orthorhombic Ba2OS in Pmn21, #31; r2SCAN+rVV10 and r2SCAN (remark: signs depend on the cell's orientation); e15: 0.13 C/m²; e24: 0.06 C/m²; e31: 0.11 C/m²; e32: 0.32 C/m²; e33: -1.00 C/m²
Bi2FeTiO6 in P1; r2SCAN+U and HSE06 (remark: signs depend on the cell's orientation); e21: 1.29 C/m²; e22: -2.86 C/m²; e23: -0.13 C/m²; e24: 1.61 C/m²; e25: -0.78 C/m²; e26: -0.07 C/m²
monoclinic TiSrGe2O7 in C2, #5; r²SCAN (remark: signs depend on the cell's orientation); e14: 0.51 C/m²; e16: 0.37 C/m²; e21: -0.32 C/m²; e22: -0.80 C/m²; e23: -0.89 C/m²; e25: -0.12 C/m²
monoclinic molybdic anhydride in Pc, #7; r2SCAN+rVV10 and r2SCAN (remark: signs depend on the cell's orientation); e31: -2.58 C/m²; e32: 1.78 C/m²; e33: 2.03 C/m²; e35: -0.05 C/m²
CuV3O8 in Cm; PBEsol+U (remark: signs depend on the cell's orientation); e11: -1.26 C/m²; e12: -0.03 C/m²; e13: -0.24 C/m²; e15: 0.02 C/m²; e24: 0.29 C/m²; e26: -0.55 C/m²
triclinic VZr15O32 in P1, #1; r2SCAN+U and HSE06 (remark: signs depend on the cell's orientation); e21: -0.09 C/m²; e22: -0.24 C/m²; e23: -0.21 C/m²; e24: -0.10 C/m²; e25: -0.17 C/m²; e26: 0.01 C/m²
tetragonal Al2CuAgTe4 in I-42m, #121; r2SCAN+rVV10 and r2SCAN (remark: signs depend on the cell's orientation); e14: 0.02 C/m²; e36: -0.01 C/m²
tetragonal Na3PS4 in P-421c; r²SCAN (remark: signs depend on the cell's orientation); e14: 0.35 C/m²; e36: 0.31 C/m²